DFT results

When the gas-phase dissociation Zn(OH)(dmap)⁺ (rearranged) → Zn(dmap) + OH⁺ (dmap: 1-dimethylamino-2-propoxo) is calculated with ωB97M-V//ωB97X-D3(BJ) (remark: not checked against measurements), the dissociation energy at 0 K is 9.34 eV.

When the gas-phase DEA process e⁻ + Al(OH) → Al + OH⁻ is calculated with B2GP-PLYP-D3(BJ)//ωB97X-D3(BJ) (remark: not checked against measurements), the thermochemical threshold energy at 0 K is 3.84 eV.

When the Si vacancy in lutetium monosilicide (Cmcm, orthorhombic) is calculated with PBEsol + dilute-defect thermodynamics (remark: not checked against measurements), the effective formation energy at low temperature (stoichiometric crystal) is 2.26 eV.

We ran r2SCAN+rVV10 on single Cu adatom on a free-standing h-BN monolayer containing a single B vacancy (as adsorbed) (remark: this method missed its lab check) and found that its distance from the sheet's mid-plane is 1.02 Å.

We ran GGA-PBEsol on interstitial H at the (10 -6 -4 1)/(8 -6 -2 -9) asymmetric grain boundary (70°) of hcp Ru (ML-potential energy ranking 1 of 112 (1 = lowest energy), solute loading 0.99 atoms per nm²) (remark: not checked against measurements) and found that its segregation energy from its most stable site in bulk Ru (negative if bound) is -0.40 eV.

When a Ti-on-Si substitution in nickel monosilicide (Pnma, orthorhombic) is calculated with r2SCAN meta-GGA (remark: not checked against measurements), the solution energy (against bulk Ti and bulk Si) is 0.54 eV.

When a Ga atom (bonded to 4 O at 1.83 to 1.90 Å) (the higher in coupling of 2 such) in amorphous In-Ga-Zn-O (In:Ga:Zn = 4:2:3) (defect-free, melt-quenched sample 3) is calculated with r2SCAN meta-GGA (remark: such values missed their lab check; a learned potential made the glass; the sign means little, as η is near 1), the quadrupole coupling C_Q of ⁷¹Ga is 16.9 MHz and the field-gradient asymmetry η is 0.92.

We ran r2SCAN+rVV10//rev-vdW-DF2 on the surface reaction CH2CNH_ads → CHCNH_ads + H_ads on single-crystal Rh(111) (remark: not checked against measurements; the slab's lower magnetic state isn't used) and found that its reaction energy (each species adsorbed separately) is 0.12 eV.

When the unimolecular gas-phase decomposition of WO2(NH2)2 to WO2(NH2) + NH2 is calculated with CCSD(T)//ωB97X-D3(BJ) (remark: not checked against measurements), the bond dissociation energy at 0 K is 4.27 eV.

When the aqueous cleavage of the Si-N bond of Si(OH)3-NH2 (a cluster model of silicon nitride) by water (helped by NH4⁺) (3 extra explicit H2O, [etchant] = 1 M, associative pathway) is calculated with DLPNO-CCSD(T)/CBS//B3LYP-D4 plus ωB97M-V/SMD solvation (remark: this method missed its lab check), the Gibbs energy of the product complex relative to the separated reactants (25 °C) is -22.5 kJ/mol.

When Fe on Si's site in alpha-quartz SiO2 (P3221) (net spin 4 μB at charge 0 and 5 μB at charge -1, in a metastable form at charge -1) is calculated with r2SCAN + one-dimensional multiphonon theory with HSE06 coupling (remark: from an extrapolated curve; other routes probably dominate; depends on where the coupling is taken; such values missed their lab check badly, and real capture can be far faster), the direct multiphonon capture cross-section at 300 K (hole capture at charge -1) is 1.7e-20 cm².

We ran r2SCAN meta-GGA on intergranular diffusion of Bi along the Σ5 (310)[001] symmetrical tilt boundary in fcc Cu (remark: this method missed its lab check; may depend on the cell's width) and found that its energy of the Bi interstitial or interstitialcy above the most stable state of Bi there is 0.32 eV.

We ran r2SCAN-D4//ωB97X-D3(BJ) on the gas-phase dissociative electron attachment e⁻ + BHF2 → BF2 + H⁻ (remark: not checked against measurements) and found that its thermochemical threshold energy at 0 K is 3.71 eV.

We ran r2SCAN+rVV10 on the ligand transfer O* + SOCl2 → O-SOCl* + Cl*, which hands Cl to a top Mo atom (originally bonded to 6 O) on bare α-MoO3(010) (1.29 nm² cell) (remark: the slab may be too thin) and found that its Bader charge of the reacting Mo atom at the transition state is 2.73 e, its Bader charge of the reacting O atom at the transition state is -0.82 e, its Bader charge of the reacting S atom at the transition state is 1.91 e and its Bader charge of the reacting Cl atom at the transition state is -0.50 e.

We ran B2GP-PLYP-D3(BJ)//ωB97X-D3(BJ) on gaseous Ir(CO)3 (name: tricarbonyliridium) (remark: not checked against measurements) and found that its vertical ionization energy is 8.05 eV, its adiabatic ionization energy is 7.75 eV, its vertical electron affinity is 2.11 eV, its adiabatic electron affinity is 2.78 eV and its anion vertical detachment energy is 3.65 eV.

We ran r2SCAN+rVV10 on the reaction N-H* + HfCl4 → N-HfCl3* + HCl (first ligand exchange) on (10-10) surface of β-Si3N4 covered by 4.5 NH2 and 4.5 NH per nm² (cell cross-section 1.32 nm² parallel to the surface) (remark: not checked against measurements) and found that its adsorption energy before reaction (negative if bound) is -2.13 eV, its reaction energy (from the separated reactants to the separated products) is -0.50 eV, its reaction energy (from the separated reactants to the separated products, at the best site found) is -0.70 eV, its reaction energy (from the separated reactants to the adsorbed products, before desorption) is -1.94 eV and its desorption energy of the gaseous product is 1.44 eV.

We ran r2SCAN meta-GGA on N-doped amorphous In-Zn-O (one N_O, In:Zn = 1:3) (O site, d(O–Zn) = 1.95, 2.00, 2.03 Å and d(O–In) = 2.05 Å in the defect-free cell) (remark: a learned potential made the glass; not checked against measurements, and a related check on crystals missed; the RPA puts such levels lower in energy; one site in one model) and found that its transition level below conduction band (+1/-1) is 0.57 eV.

When the gas-phase dissociative electron attachment e⁻ + InMe(SMe) → InMe⁻ + SMe is calculated with PBE0-D3(BJ)//ωB97X-D3(BJ) (remark: not checked against measurements), the thermochemical threshold energy at 0 K is 1.40 eV.

We ran HSE06 on r2SCAN geometries on a Zn atom (bonded to 4 O; 2.48 Å from the defect) at interstitial H (charge -1; as a hydroxyl; nearest metals Ga at 2.4 Å, Zn at 2.5 Å, Zn at 2.5 Å, Zn at 2.9 Å and Ga at 3.1 Å) in a-InGaZnO4 (low density, 5.53 g/cc) (remark: such values missed their lab check; a learned potential made the glass; it may ionize in a larger cell; metals trap two of the electrons, and in HSE06 such forms are almost never as stable as charge +1; includes a lasting rearrangement of the glass) and found that its quadrupole coupling C_Q of ⁶⁷Zn is -24.2 MHz.

We ran LAK on r2SCAN geometries on a Ga atom (neighbours O at 1.82, 1.83, 1.85 and 1.92 Å; nearest metal Ga at 2.80 Å; 2.62 Å from the defect) at interstitial H (charge +1; as a hydroxyl; nearest metals Ga at 2.4 Å, Ga at 2.6 Å, In at 2.7 Å, Ga at 2.9 Å and Ga at 3.6 Å) in amorphous oxide of In and Ga in the atomic ratio 1:5 (remark: such values missed their lab check; a learned potential made the glass) and found that its quadrupole coupling C_Q of ⁷¹Ga is 20.2 MHz and its field-gradient asymmetry η is 0.42.

When the reaction Ir(MeCp)(chd)* + O* → Ir(cyclo[C(CH2)CHCHCHCH])(chd)* + OH* on Ir(211) (chd: 1,3-cyclohexadiene) is calculated with harmonic transition-state theory on rev-vdW-DF2 (remark: this method missed its lab check on barriers), the log10 of the forward rate constant in s⁻¹ (200 °C, per site at unit coverages) is -9.9, the log10 of the forward rate constant in s⁻¹ (300 °C, per site at unit coverages) is -6.0 and the log10 of the forward rate constant in s⁻¹ (400 °C, per site at unit coverages) is -3.2.

When a V_S+V_S pair on adjacent sites of one surface sublayer in unsupported monolayer 1T-PtS2 is calculated with r2SCAN+rVV10 + SOC (remark: such values missed their lab check), the transition level above valence band (-1/-2) is 2.61 eV, the transition level below conduction band (-1/-2) is -0.59 eV and the transition level relative to the vacuum level (-1/-2) is -3.99 eV.

When La on Ru's site in a stack of amorphous HfO2 between Ru(0001) electrodes (interface #1, 1.0 Å from the electrode's outermost atomic layer, first shell of 1 Hf and 9 Ru, 10.5×10¹³/cm²) is calculated with GGA-PBEsol (remark: one site in one model; the defect moves or rebonds away from this site; only its sign was checked against measurements), the shift of the electron barrier (positive if the effective work function rises) is -0.03 eV.

We ran harmonic transition-state theory on RPBE//rev-vdW-DF2 on the reaction CH2CHCHC(a) → CHCHCHC(a) + H(a) on Al-terminated γ-TiAl(110) and found that its log10 of the forward rate constant in s⁻¹ (200 °C) is 5.2, its log10 of the forward rate constant in s⁻¹ (300 °C) is 6.5, its log10 of the forward rate constant in s⁻¹ (400 °C) is 7.5 and its log10 of the backward rate constant in s⁻¹ (300 °C, per site at unit coverages) is 2.6.